Crystal, System, Functional, Remark, Isotropic hyperfine parameter a for ²⁷Al [MHz], ²⁷Al anisotropic hyperfine constant b (A∥ = a + 2b) [MHz]
AlN, "O_N-Sc_Al pair, charge 0, spin 1/2, about C1 symmetry, nucleus: Al with 3 N at 1.89 to 1.92 Å and 1 O at 1.96 Å, 2.94 Å from the atom with the most spin", HSE06, the isotropic part lacks core polarization, 108, 15.1